scalar-relativistic Hartree-Fock predicts that a single gas-phase pair of neutral Hf and Pt atoms (pair energy minus the sum of the isolated-atom energies, lowest state found) (remark: not checked against measurements) has an interaction energy at a separation of 0.45 Å of 7428.0 eV, an interaction energy at a separation of 0.5 Å of 5222.8 eV, an interaction energy at a separation of 0.6 Å of 2635.4 eV, an interaction energy at a separation of 0.7 Å of 1431.0 eV, an interaction energy at a separation of 0.8 Å of 813.1 eV and an interaction energy at a separation of 0.9 Å of 475.1 eV.
DFT-PBEsol gives O diffusion along the coincidence interface of Cu(111) with N-terminated TiN(111) (matched at 4:3 surface cells, rotated by 30°, TiN strained by -2.4% and -2.4%) (remark: the same calculation in r2SCAN missed its lab check; an idealized interface) a solute segregation energy from the preferred site in bulk copper (negative for binding) of -0.36 eV.